DFT results

Compound; Symmetry; System; Method; Remark; Result
antiperovskite Y3AlC; -; r2SCAN-relaxed structure; PBEsol + Boltzmann transport with a constant mean free path; "the same calculation in r2SCAN missed its lab check; its Fermi surface is small, so slight doping could change this greatly"; "apparent carrier concentration from the magnitude of the mean Hall coefficient at 295 K 0.0726 ×10²² cm⁻³; 295 K Hall mobility per nm of MFP 4.07 cm² V⁻¹ s⁻¹"
reaction Ru(cymene)(chd)* + O* → Ru(cyclo[C(C(CH3)2)CHCHC(CH3)CHCH])(chd)* + OH* on Ru(0001); -; chd: 1,3-cyclohexadiene, cymene: p-cymene; rev-vdW-DF2; this method missed its lab check; ΔE‡ from the separately adsorbed reactants 1.41 eV
Langmuir–Hinshelwood step MoI2* + H* → MoI* + HI* on the Si-terminated (10-11) plane of hexagonal-phase MoSi2; -; -; RPBE//rev-vdW-DF2; this method puts whole depositions too far uphill; energy of reaction with all species adsorbed separately 1.19 eV
non-crystalline Ga-Zn oxide of metal composition Ga:Zn = 1:1; -; Zn atom (bonded to 4 O at 1.92 to 2.02 Å), quenched sample no. 2, free of defects; r2SCAN with semicore states; "such values missed their lab check; a learned potential made the glass"; ⁶⁷Zn C_Q -12.1 MHz
an O vacancy near the interface of SiO2 on Si0.75Ge0.25(001) strained to Si; -; 4.5 Å into the amorphous SiO2 from interface 2, at a site bonded to 2 Si; r2SCAN; "one site in one model; shallow levels aren't counted"; charge state stable throughout the band gap of Si0.75Ge0.25 0.00 e
interstitial H in amorphous In-Ga-Zn oxide (In:Ga:Zn = 3:1:1); -; Fermi level at the conduction band minimum, against ½H2; HSE06 (relaxed in HSE06); "a learned potential made the glass; not checked against measurements"; "standard deviation of the formation energy over sites, charge state +1 0.22 eV; standard deviation of the formation energy over sites in charge state -1 (only hydride configurations counted for charge -1) 0.25 eV"
wurtzite GaN; #186; complex formed by the hydrogen interstitial and a germanium dopant on a gallium site (H_i–Ge_Ga), net magnetization 0 μB (q = +2), 1 μB (q = +1), metastable geometry for q = +2; HISS; "one charge is never the lowest (negative U); the pair isn't bound at some charges"; "ΔQ (+2/+1) 5.43 amu^½ Å; largest atom displacement on changing charge state, +2/+1 0.54 Å"
a-Si3N4 surface bearing 4.3 NH2 groups and 4.3 NH groups per nm²; -; "reaction [C5H9O2]* + HfCp(NMe2)3 → NMe2* + [C5H9O2]Hf(C5H5)(NMe2)2 (HfCp(NMe2)3 = (cyclopentadienyl)tris(dimethylamido)hafnium) at a full inhibitor layer of pivalic acid (bound by tBuCOOH + NH2* → C5H9O2* + NH3; 3.4 per nm²), lateral cell area: 1.16 nm²"; optB88-vdW//r2SCAN+rVV10; "not checked against measurements; from a constrained structure, not a true saddle; its edge-sharing tetrahedra may be unusually reactive; one patch of a glass that a learned potential made; other bonds change too; the slab has a lower form"; "ETS relative to the separated reactants 5.75 eV; barrier height measured from the adsorbed state 6.74 eV"